tetragonal BeAg2PbO4 (#82) was studied in optB88-vdW (remark: doubtful: it includes the strain energy of another functional's geometry), where its energy of formation equals -1.1 eV/atom.
Within DFT (LDA), orthorhombic SiS2 (remark: doubtful: it relaxed to a cell whose proportions differ from the given one's by over 8%) is found to have an energy of formation of -0.7 eV/atom. Experimentally, it has a formation enthalpy of -250.6 kJ/mol (298 K).
Within DFT-r2SCAN, rhombohedral ZnGaPS (#160) is found to have an energy of formation of -0.7 eV/atom.
Within AM05, orthorhombic Zr3PbO8 (#21) (remark: doubtful: it includes the strain energy of another functional's geometry) is found to have an energy of formation of -2.7 eV/atom.
Within DFT-HSE06, trigonal Ba2H3Br (#164) is found to have an energy of formation of -1.1 eV/atom.
triclinic TaNb2Ru3Ni3Cu3 (#2) was studied in DFT-PBEsol, where its energy of formation equals -0.2 eV/atom.
Within DFT-r2SCAN, rhombohedral CdZr2N (#166) is found to have an energy of formation of -1.1 eV/atom.
Within r2SCAN+rVV10, rhombohedral SnBi2Te4 (#166) is found to have an energy of formation of -0.3 eV/atom. Experimentally, it has a formation enthalpy of -170.5 kJ/mol (298 K, EMF).
Within N12, orthorhombic Hf2RuTiO8 (#65) is found to have an energy of formation of -2.6 eV/atom.
Within rVV10, trigonal HfMo4Se10 (#164) is found to have an energy of formation of -0.5 eV/atom.
monoclinic Li3Au3HF5 (#8) was studied in DFT-r2SCAN, where its energy of formation equals -1.8 eV/atom.
hexagonal ZrAuIn (#194) was studied in DFT-PBEsol, where its energy of formation equals -0.5 eV/atom.
orthorhombic MgCu (#63) was studied in DFT-r2SCAN, where its energy of formation equals 0.0 eV/atom.
tetragonal BaMgRh2N2 (#123) was studied in PET-OMAD-S (machine-learned potential), where its energy of formation equals -0.1 eV/atom.
monoclinic FrRbSeS3 (#8) was studied in DFT-PBEsol, where its energy of formation equals -0.6 eV/atom.
orthorhombic TiZr2N (#71) was studied in DFT-PBEsol, where its energy of formation equals -1.0 eV/atom.
rhombohedral Li2Cd2PBi (#160) was studied in PBEsol+D3 (remark: doubtful: it includes the strain energy of another functional's geometry), where its energy of formation equals -0.3 eV/atom.
trigonal CaCu2As2 (#164) was studied in DFT-HSE06, where its energy of formation equals -0.4 eV/atom.
Within DFT (LDA), LaTiZnGe2 (I-4m2) is found to have an energy of formation of -0.6 eV/atom.
Within mBEEF, tetragonal Sc2ZrZn (#123) is found to have an energy of formation of -0.2 eV/atom.
Ag2In2SeSTe2 (P1) was studied in DFT-HSE06, where its energy of formation equals -0.5 eV/atom.
Within DFT-r2SCAN, orthorhombic Sc3Sb2Se (#71) is found to have an energy of formation of -1.4 eV/atom.
rhombohedral ZnSiSe3 (#148) was studied in rev-vdW-DF2, where its energy of formation equals -0.4 eV/atom.
Within rMS-RPBEl, trigonal LiAgCu (#156) is found to have an energy of formation of 0.0 eV/atom.
orthorhombic BaMnSnSb (#63) was studied in DFT (LDA) (remark: doubtful: it includes the strain energy of another functional's geometry), where its energy of formation equals -0.2 eV/atom.
Within DFT-r2SCAN, In4AlPSb4 (R3m) is found to have an energy of formation of -0.2 eV/atom.
orthorhombic Mg2Zn3S2Te3 (#44) was studied in MACE-MPA-0 (machine-learned potential), where its energy of formation equals -0.7 eV/atom.
Within DFT-PBEsol, orthorhombic BaZnAgSnGe (#44) is found to have an energy of formation of -0.4 eV/atom.
tetragonal BaAg2Pb2 (#139) was studied in DFT-r2SCAN, where its energy of formation equals -0.3 eV/atom.
cubic MnAu2Ga (#225) was studied in DFT-r2SCAN, where its energy of formation equals -0.2 eV/atom.
hexagonal CaP (#187) was studied in WC (remark: doubtful: it includes the strain energy of another functional's geometry), where its energy of formation equals -1.1 eV/atom.
rhombohedral BaPbF6 (#166) was studied in DFT (LDA), where its energy of formation equals -2.9 eV/atom.